Calculated properties

Q: What does PBE give for AsP in P2_13?
A: The average volume per atom is 21.9 Å^3/atom.

Task: estimate the r2SCAN result for Li6ZnGe2 in P3m1.
Answer: mass density 3.17 g/cm³, energy relative to competing phases 16 meV per atom, cohesive energy of the solid 2.44 eV per atom and DOS at E_F 0.17 per eV per atom

Q: What does HSE06 give for Ba4In2Ti2O11 in Fmm2?
A: The magnetic moment per atom is 0.00 Bohr magnetons per atom.

Task: estimate the r²SCAN+rVV10 result for MgSeO3·6H2O in R3.
Answer: heat of formation -1.23 eV per atom
When MgSeO3·6H2O (R3) is measured, the formation enthalpy is -2707.2 kJ/mol for MgSeO3(H2O)6, or -1.2199 eV/atom (single crystal, 298.15 K, solution calorimetry).